B33 PtHf [Cmcm], crystal structure from r2SCAN, cell edges a, c, b in order of increasing length by r2SCAN + SOC (remark: the lattice has imaginary phonons at 295 K in one or more functionals) => ballistic conductance per unit area across the (111) plane 0.476 ×10¹⁵ S/m²
reaction 2/3 Al(CH3)3(g) + MoO2Br2(g) → Mo(s) + 2/3 AlBr3(g) + 2 CO(g) + 3 H2(g) by CCSD(T) with measured sublimation enthalpies => ΔrH(298 K) 0.51 eV
amorphous indium zinc oxide with an atomic In:Zn ratio of 2:1, 11 O atoms (those within 4 Å of the defect) at an O vacancy (charge +2; the missing O was bonded to 3 In; nearest metals In at 2.1 Å, In at 2.6 Å, In at 3.4 Å, In at 3.5 Å and In at 3.5 Å) by r²SCAN (remark: not checked against measurements; a learned potential made the glass; without the cell's charged background, about 0.2 eV higher per unit of positive charge) => average initial-state O 1s BE shift vs. the same atoms in the defect-free cell 0.15 eV
cobalt disilicide [Fm-3m], substitutional Ar impurity at the Si site (ArSi) by LAK + defect scattering theory (remark: not checked against measurements) => dρ_0/dc (c → 0) 17.3 μΩ cm per at.%